{"formula": "anatase-type ZrO2", "case": "(001)-plane biaxial strain: +2%, cell clamped out of plane", "xc": "SevenNet-0 (machine-learned potential)", "energy relative to the unstrained structure [meV per atom]": 13.74, "average of the two in-plane principal stresses (tension taken as positive) [GPa]": 7.023}
{"formula": "orthorhombic Si2GeO6", "sg": "C222", "case": "biaxially strained by +1.5% in the (100) plane", "xc": "rigid-ion Morse (force field)", "energy relative to the unstrained structure [meV per atom]": 4.028, "average of the two in-plane principal stresses (tension taken as positive) [GPa]": 2.895}
{"formula": "CdSn4S5", "sg": "I4/mmm", "case": "+1.5% biaxial strain in the (001) plane, other dimensions held", "xc": "PBEsol", "energy relative to the unstrained structure [meV per atom]": 4.269, "average of the two in-plane principal stresses (tension taken as positive) [GPa]": 2.000}
{"formula": "orthorhombic ordered Hf0.75Ti0.25O2", "sg": "Immm", "case": "uniaxially strained by +3% along [100], zero transverse strain", "xc": "PET-OMat-S (machine-learned potential)", "energy relative to the unstrained structure [meV per atom]": 15.07, "uniaxial stress (tension positive) [GPa]": 12.80}
{"formula": "orthorhombic Pb4PtRh", "sg": "Cmme", "case": "uniaxial strain ∥ [100]: +2%", "xc": "PBE", "energy relative to the unstrained structure [meV per atom]": 2.141, "uniaxial stress (tension positive) [GPa]": 1.434}
{"formula": "cubic ordered Ge0.5Sn2.5N4", "sg": "F-43m", "case": "uniaxial strain ∥ [001]: +3%", "xc": "r2SCAN", "energy relative to the unstrained structure [meV per atom]": 7.444, "uniaxial stress (tension positive) [GPa]": 6.512}
{"formula": "orthorhombic TaZr2TiSi4", "sg": "Pmm2", "case": "uniaxial strain ∥ [010]: +0.8%", "xc": "PET-OMAD-S (machine-learned potential)", "energy relative to the unstrained structure [meV per atom]": 0.473, "uniaxial stress (tension positive) [GPa]": 1.208}
{"formula": "orthorhombic In4Sb3Bi", "sg": "Pmm2", "case": "under +4.5% shear between [010] and [001]", "xc": "MACE-MPA-0 (machine-learned potential)", "energy relative to the unstrained structure [meV per atom]": 5.253, "shear stress τ [GPa]": 1.011}
{"formula": "ordered In0.5Ga0.5Se0.75Te0.25", "case": "2D sheet, biaxial strain ε_∥ = +1.5%", "xc": "PBEsol", "energy relative to the unstrained structure [meV per atom]": 2.468, "avg. in-plane σ_2D (tension > 0) [N/m]": 1.000}
{"formula": "tetragonal ordered Hf0.5Zr0.5GeO4", "sg": "I-4", "case": "uniaxial strain ∥ [001]: -4.5%", "xc": "MACE-MPA-0 (machine-learned potential)", "energy relative to the unstrained structure [meV per atom]": 17.69, "uniaxial stress (tension positive) [GPa]": -12.18}
{"formula": "orthorhombic Al4CuAu", "sg": "Cccm", "case": "uniaxial strain ∥ [100]: +2.4%", "xc": "MACE-MPA-0 (machine-learned potential)", "energy relative to the unstrained structure [meV per atom]": 3.396, "uniaxial stress (tension positive) [GPa]": 2.642}
{"formula": "Nb5MoN6", "sg": "P-6m2", "case": "-1.6% biaxial strain in the (0001) plane", "xc": "MACE-MPA-0 (machine-learned potential)", "energy relative to the unstrained structure [meV per atom]": 13.82, "average of the two in-plane principal stresses (tension taken as positive) [GPa]": -13.27}
{"formula": "rhombohedral ZnSiO3", "sg": "R32", "case": "uniaxial strain ∥ [0001]: -3%", "xc": "PBEsol", "energy relative to the unstrained structure [meV per atom]": 9.968, "uniaxial stress (tension positive) [GPa]": -11.68}
{"formula": "hexagonal Li3N", "sg": "P6/mmm", "case": "uniaxially strained by +1% along [0001], zero transverse strain", "xc": "BLYP", "energy relative to the unstrained structure [meV per atom]": 0.464, "uniaxial stress (tension positive) [GPa]": 1.392}
{"formula": "cubic SrTiO3", "sg": "Pm-3m", "case": "+2.25% shear strain between [110] and [001]", "xc": "PBE", "energy relative to the unstrained structure [meV per atom]": 2.105, "shear stress τ [GPa]": 2.465}
{"formula": "trigonal TiO2", "sg": "P3221", "case": "biaxially strained by +2.4% in the (0001) plane", "xc": "HSE03", "remark": "doubtful: it includes the strain energy of another functional's geometry", "energy relative to the unstrained structure [meV per atom]": 8.171}